First-principles data

the transition state of the gas-phase protolysis SiCl4 + H2O → SiCl3OH + HCl (singlet path) was studied in ωB97X-D3(BJ), where its r(H–Cl) for the bond being formed equals 1.67 Å and its H–Cl Mayer bond order (forming bond) equals 0.40.

the pre-reactive complex for the silylation reaction InCl$_3$ + SiH$_2$Cl$_2$ → In(SiHCl$_2$)Cl$_2$ + HCl in the gas phase (singlet) was studied in ωB97X-D3(BJ), where its H–Cl distance (bond formed in the reaction) equals 3.13 Å and its bond order (Mayer) of the H–Cl bond formed on going from reactants to products equals 0.00.

Within ωB97X-D3(BJ), the first-order saddle point on the gas-phase potential energy surface for SiCl$_3$(CH$_2$CH$_2$CH$_3$) + Si(OH)(OSiH$_3$)$_3$ → Si(OSiH$_3$)$_3$(OSiCl$_2$(CH$_2$CH$_2$CH$_3$)) + HCl (singlet path; second reactant: a molecular model of a lone silanol; surface modeled: silica) is found to have a r(H–Cl) for the bond being formed of 1.76 Å and a H–Cl Mayer bond order (forming bond) of 0.33.

Within ωB97X-D3(BJ), the reactant complex of the gas-phase protolysis RhCl(PF3)2 + CH3OH → Rh(CH3O)(PF3)2 + HCl (singlet) is found to have a H–Cl distance (bond formed in the reaction) of 2.36 Å and a bond order (Mayer) of the H–Cl bond formed on going from reactants to products of 0.08.